r2SCAN run on amorphous In-Ga-Zn oxide (In:Ga:Zn = 1:3:6), Ga atom (bonded to 4 O at 1.83 to 1.99 Å), defect-free, quenched sample 3 (remark: such values missed their lab check; a learned potential made the glass) finished: ⁷¹Ga quadrupole coupling C_Q (eQV_zz/h) = 24.1 MHz, quadrupolar asymmetry parameter ηQ = 0.51
PBEsol ΔSCF on r2SCAN+rVV10 geometries run on 0.25 ML O(fcc)/Ir(111)-(2×2), Cl atom (in ClGe; bonded to Ge) of reacted GeCl4 (split into ClGe (on Ir) and 3 × Cl (on Ir)), coverage 0.98 per nm² (remark: not checked against measurements; other products may be lower) finished: Cl 2p3/2 BE shift (after adding the work function of the surface without adsorbates, reference: Cl attached to Ge in GeCl4 vapor) = -2.43 eV
HSE06 run on HfO2 on the In-terminated InP(001) surface, P atom (bonded to 4 In at 2.55 to 2.56 Å; 7.9 Å into the InP from the interface) in a stack (remark: one small model of the interface) finished: net charge on P from ground-state IAO population analysis = -0.32 e
transition-state theory on optB88-vdW//r2SCAN+rVV10 run on bare TiN(100), bis(tert-butylimido)bis(dimethylamido)molybdenum adsorbed on a full inhibitor layer of pyridine (bound by pyridine → C5H4N* + ½ H2; 4.5 per nm²), less one molecule per cell,, 1.78 nm² cell (remark: not checked against measurements; with estimated vibrations) finished: log10 of the first-order rate constant for molecular desorption in s⁻¹ at 150 °C = 9.5, log10 of the first-order rate constant for molecular desorption in s⁻¹ at 250 °C = 11.4, log10 of the first-order rate constant for molecular desorption in s⁻¹ at 350 °C = 12.8
r2SCAN ΔSCF on r2SCAN+rVV10 geometries run on H-covered Si(100)-p(2×1) with all dimers doubly occupied (one H per dimer Si), C atom (in C5H6F3O2; bonded to H, O and 2 C) of reacted trifluoroacetylacetone (enol) (turned into C5H6F3O2 (with H from the slab, on Si)), coverage 0.85 per nm² (remark: its lab check passed, but had no case like this; other products may be lower) finished: binding energy Eb of the carbon 1s level with respect to the vacuum level of the surface without adsorbates (calibrated to one measured line) = 291.73 eV
HISS run on zinc-blende InP (F-43m), V_P defect, net spin 0 μB at charge +1 and 1 μB at charge 0 (remark: one charge is never the lowest (negative U); such values missed their lab check) finished: vertical defect-to-conduction-band transition energy, initial charge 0 = 0.65 eV, Eem^vert (h⁺ capture, initial q = 0) = 1.08 eV
r2SCAN with HSE06 band edges run on B-Ta2O5, W_i defect (remark: a lower state may be missing; an unsure finite-size correction) finished: zero-phonon line (ZPL) for hole capture at q = +5 = 2.59 eV, relaxation energy for hole capture in charge state +5 = 1.04 eV, avg. phonon energy (h⁺ capture at q = +5) = 74 meV, lower-bound estimate of the Huang–Rhys parameter S for hole trapping in charge state +5 = 14.0, classical barrier ΔEb for non-radiative hole capture in the +5 charge state = 0.57 eV, free-to-bound emission linewidth at 300 K (hole capture in charge state +5) = 0.69 eV
PBEsol on r2SCAN+rVV10 geometries run on a free-standing (110) film of 8 cation layers cut from monoclinic (P21/c) HfO2, with 4 H2O taken up on each face per 38 Å² cell (remark: the same calculation in r2SCAN+rVV10 missed its lab check) finished: γ_surf (mean of both faces, relative to the crystal and free H2O at 0 K) = -0.72 J/m², total-energy change on adsorption per H2O added to the pristine slab (negative if stabilizing) = -1.329 eV
PBEsol ΔSCF on r2SCAN+rVV10 geometries run on clean C54-TiSi2(001) slab, O atom (bonded to C, and to Ti of the surface) of intact adsorbed CoCp(CO)2, coverage 0.64 per nm² (remark: not checked against measurements; the thin slab distorts; the surface is metastable, as it has a lower form; at best metastable, as a reacted form is lower; a bond of the surface opens) finished: core-level O 1s binding-energy shift (relative to O bonded to C in gaseous CoCp(CO)2, after adding the adsorbate-free surface's work function) = -3.56 eV
ωB97M-V/SMD//B3LYP-D4 run on Ga–O bond scission in Ga(OH)F(H2O)-OGa(OH)2(H2O), a molecular model of Ga2O3, via acidic hydrolysis with H3O⁺ in water, 3 further explicit waters, etchant at 1 mol/L, hydrolysis (remark: this method missed its lab check; the change with temperature is unreliable; the metal has fewer neighbors than in many solids, so may react far more easily than its film; the metal may hold too few waters; ωB97M-V's barriers on metals are below measured ones; forms with a further bridge, which can be much lower, were left out) finished: Δ‡G at 80 °C (greatest increase from the reactants or any preceding local minimum) = 41.0 kJ mol⁻¹, log10(k_Eyring/s⁻¹) per bond at 80 °C with 1 mol/L etchant = 6.8, Δ‡G at 160 °C (greatest increase from the reactants or any preceding local minimum) = 60.7 kJ mol⁻¹, log10(k_Eyring/s⁻¹) per bond at 160 °C with 1 mol/L etchant = 5.6
HSE06 on r2SCAN+rVV10 geometries run on freestanding Hf0.5Zr0.5O2 membrane with (001) faces and 2 cation layers, derived from the centrosymmetric Pbcn polymorph, indexed on a 5.0 × 5.7 × 5.2 Å cell, Hf and Zr in alternate planes, bare (remark: not checked against measurements; the film left that phase as it relaxed, and what it became depends on the search; the k-mesh can miss a band edge) finished: IP (average of both sides) = 7.79 eV, electron affinity averaged over both surfaces = 2.02 eV, calculated bandgap energy (counting any surface states) = 5.77 eV
r2SCAN+rVV10 run on PhSH adsorbed on bare β-Mo2N(001), coverage 0.69 per nm², intact (remark: the surface is metastable, as it has a lower form; at best metastable, as a reacted form is lower in r2SCAN+rVV10) finished: Bader net charge on the adsorbed molecule or its fragments = -1.22 e, ΔΦ = -0.31 eV
RPBE on r2SCAN geometries run on Mo2C (Pbcn), vacancy-mediated Ru diffusion, on Mo's site, paired with a vacancy of Mo, axes a < c < b (remark: the same calculation in r2SCAN missed its lab check; a lower path may be missing) finished: activation energy of diffusion at a fixed vacancy concentration = 2.27 eV
scalar-relativistic MP2 run on pair of neutral Si and Ag atoms in vacuum, lowest electronic state found, spin-unrestricted (remark: unlike r2SCAN's) finished: Nα − Nβ at R = 1.4 Å = 1, Nα − Nβ at R = 1.5 Å = 1
r2SCAN+rVV10 run on BuNH2 adsorbed on Si0.5Ge0.5(100)-(2×1), with one H on each dimer atom, coverage 0.82 per nm², intact (remark: one random arrangement of the alloy) finished: E_def(surface) = 0.01 eV, adsorbate distortion energy = 0.01 eV, ΔE_int of the deformed adsorbate and slab = -0.43 eV, nonlocal dispersion contribution to the adsorption energy = -0.25 eV
DD-RSH-CAM run on zinc-blende AlAs, Ag_i defect (remark: this charge state isn't settled) finished: minimum Ag–Al interatomic distance in charge state +1 = 2.61 angstrom, minimum Ag–Al interatomic distance in charge state 0 = 2.58 angstrom
HSE06-D3(BJ)//r2SCAN+rVV10 run on (0001) surface of β-Si3N4 terminated by NH2 (6.0 nm⁻²) and NH (6.0 nm⁻²), etch step (*N)2(*NH)Si(OH) + HF(g) → (*N)(*NH)SiF(OH) + *NH (HF breaking the Si-N back bond (to *N)), 1.50 nm² cell (remark: r2SCAN+rVV10 missed its lab check on barriers; a higher saddle may lie on the way) finished: energy barrier from the adsorbed reactants to the transition state = 2.05 eV, transition-state energy relative to the separated reactants = 1.39 eV, energy barrier for the reverse reaction = 1.15 eV
B3LYP-D4/C-PCM run on intermediate in the aqueous cleavage of the Si-Si bond of Si(OH)2F-SiH3 (a cluster model of silicon) by water, 3 further explicit waters, in pure water, associative path; at this point: adduct finished: internuclear distance of the scissile Si–Si bond to the leaving group = 2.355 angstrom
r2SCAN run on InGaZnO4 (P2/m), interstitial Ga, Ga and Zn ordered in rows, charge +1, on the In site with 6 O at 2.15 to 2.21 Å (remark: such values missed their lab check; metastable, as the same atoms form a lower defect) finished: initial-state O 1s BE shift vs. the perfect crystal (avg. of 2 atoms, 5.5 Å from defect center) = 0.67 eV, initial-state O 1s BE shift vs. the perfect crystal (avg. of 2 atoms, 5.6 Å from defect center) = 0.61 eV
PBEsol on rescaled r2SCAN geometries run on Al3Sc (Pm-3m), free-standing 3.06 nm thick (100) film, 15 atomic layers, both faces Al-terminated, 300 K, current along [011] (remark: not checked against measurements) finished: ballistic Landauer conductance per width = 20.6 G₀/nm, specific ballistic conductance Gb/A = 0.521 ×10¹⁵ S/m², (G_bal/A)/(G_bal/A)_bulk = 0.905, conductivity relative to bulk at the same constant relaxation time = 0.855
PBEsol on r2SCAN geometries run on interstitial Zn atom in amorphous SiOC with 9% C and no H, charge +2, Fermi level at mid-gap, mean over cells' lowest sites (remark: not checked against measurements; the glass is a bond-switching model) finished: incorporation energy with respect to bulk Zn = 2.84 eV, solution energy relative to a free Zn atom = 1.25 eV
ωB97M(2)//PBE0-D3(BJ) run on the gas-phase reaction Ni(dmamp)2 + NH3 → Ni(NH2)(dmamp) + Hdmamp, dmamp: 1-dimethylamino-2-methyl-2-propoxo (remark: not checked against measurements; the saddle lies below the separated products; far from the other functionals; a ground state's spin is unsure; the products need a change of spin; the barrier from the reactants' complex may be much higher) finished: HTS − ΣH(separated reactants) at 298 K, one step = 120.0 kJ mol⁻¹
HSE06 on r2SCAN+rVV10 geometries run on antipolar orthorhombic (Pbca) Hf0.5Zr0.5O2 with Ga on 6.25% of the cation sites and compensating vacancies on 1.56% of the O sites, clamped to the polar phase's (111) plane at +2% biaxial strain, in its own lowest orientation, one quasi-random Hf15Zr15Ga2O63 cell (remark: not checked against measurements) finished: HOMO energy relative to the polar Pca2_1 film, anion-aligned = -0.04 eV, CBM position referenced to the CBM of the polar Pca21 film, using anion alignment = 0.30 eV
RPBE on r2SCAN+rVV10 geometries run on Fe/1H-WSe2 free-standing monolayer with one Se2 double vacancy, both Se atoms of a column removed (one Fe atom) (remark: the same calculation in r2SCAN+rVV10 missed its lab check) finished: E_ads at the most favorable site, referenced to the isolated atom, positive for binding = 2.79 eV, ETS − E_free atom for penetration through the sheet = -0.96 eV, lowest-energy-site energy with respect to an adatom on the pristine monolayer = -1.97 eV, saddle-point energy for permeation through the sheet, relative to an adatom on the pristine sheet = -0.13 eV
transition-state theory on optB88-vdW//r2SCAN+rVV10 (no better than guessing on published processes) run on bare NiAl(110) versus amorphous SiO2 with 4.1 OH per nm², initial uptake of HfCl4 with no inhibitor, precursor at 10 Pa (remark: r2SCAN+rVV10 missed its lab check on sticking probabilities; first steps on ideal surfaces, not a film's selectivity; one patch of a glass that a learned potential made; the limits are for a further step that takes 1 s or no time; the slab has a lower form; this approach missed its lab check on selectivity; uptake on NiAl(110) may be too high) finished: lower limit of log10 of the uptake rate on NiAl(110) over that on SiO2 at 150 °C = -5.5, lower limit of log10 of the uptake rate on NiAl(110) over that on SiO2 at 250 °C = -7.6, lower limit of log10 of the uptake rate on NiAl(110) over that on SiO2 at 350 °C = -8.9, log10 of the NiAl(110)/SiO2 uptake rate ratio, upper limit, at 150 °C = 0.0, log10 of the NiAl(110)/SiO2 uptake rate ratio, upper limit, at 250 °C = 0.0, log10 of the NiAl(110)/SiO2 uptake rate ratio, upper limit, at 350 °C = 0.1
r2SCAN run on α-quartz SiO2, Ag_Si defect, in its lowest form at each charge (remark: depends on the cell's size; not checked against measurements) finished: minimum principal component of the elastic dipole tensor, charge state -1, Fermi level at the valence band maximum (positive for expansion) = 2.8 eV, middle of the three eigenvalues of the elastic dipole P, charge state q = -1, Fermi level pinned at the VBM, P > 0 for expansion = 3.1 eV, maximum principal elastic dipole, charge -1, EF − E_VBM = 0 (positive for expansion) = 14.5 eV
r2SCAN-D4/SMD//B3LYP-D4 run on aqueous cleavage of the Si-O bond of Si(OH)3-OH by HF with HCl, 3 further explicit waters, etchant at 1 mol/L, its parts already together, associative path (remark: this method missed its lab check) finished: Δ‡G at 25 °C (greatest increase from the reactants or any preceding local minimum) = 52.6 kJ mol⁻¹, log10(k_Eyring/s⁻¹) per bond at 25 °C with 1 mol/L pre-associated etchant = 3.6
HSE06//r2SCAN+rVV10 run on initially pristine wurtzite-phase ZnO (10-10) after 1 O → 2 F exchange at 3.0 O per nm², 1.34 nm² cell finished: ΔV_vac relative to the unmodified surface, referenced to the bulk-like potential in the slab interior = 0.94 eV
ωB97M-V//ωB97X-D3(BJ) (ωB97X-V for some structures) run on formation of W(SiH2Cl)Cl(CO)5 from W(CO)5 and SiH2Cl2 by gas-phase oxidative addition finished: Eckart transmission coefficient for the highest-energy transition state at 100 °C = 1, Eckart transmission coefficient for the highest-energy transition state at 200 °C = 1, Eckart transmission coefficient for the highest-energy transition state at 300 °C = 1, Eckart transmission coefficient for the highest-energy transition state at 400 °C = 1
PBEsol + Boltzmann transport with a constant mean free path run on Ni3B (Pnma), r2SCAN structure, axes c < a < b (remark: the same calculation in r2SCAN missed its lab check; a component's sign depends on the scattering that is assumed) finished: 295 K ordinary Hall coeff. (low field, B along a, − for electrons, + for holes) = 0.181 ×10⁻¹⁰ m³/C, ordinary low-field Hall coefficient RH for B ∥ b at 295 K (negative for electrons) = 0.074 ×10⁻¹⁰ m³/C, low-field ordinary Hall coeff. (295 K, B ∥ c, n-type negative) = -2.42 ×10⁻¹⁰ m³/C, orientationally averaged weak-field ordinary Hall coefficient at 295 K = -0.720 ×10⁻¹⁰ m³/C
ωB97M-V//ωB97X-D3(BJ) run on the gas-phase dissociation ZrClBr3⁻ → ZrClBr2⁻ + Br (remark: not checked against measurements; a ground state's spin is unsure) finished: dissociation energy at 0 K = 4.45 eV
r2SCAN ΔSCF run on amorphous In-Zn-O with In:Zn = 1:3, Zn atom (neighbours O at 1.95, 1.97 and 2.03 Å; H at 1.64 Å; nearest metal Zn at 2.82 Å; 1.64 Å from the defect) at an O vacancy holding one H (charge -1; as H on metal; the missing O was bonded to 2 In and 2 Zn; nearest metals Zn at 1.8 Å, In at 2.0 Å, In at 2.3 Å, Zn at 2.4 Å and Zn at 3.3 Å) (remark: not checked against measurements; a learned potential made the glass; it may ionize in a larger cell; metals trap two of the electrons, and in HSE06 such forms are almost never as stable as charge +1; without the cell's charged background, about 0.2 eV higher per unit of positive charge) finished: core-electron binding energy shift ΔCEBE of Zn 2p from the Zn mean in the defect-free film = 0.36 eV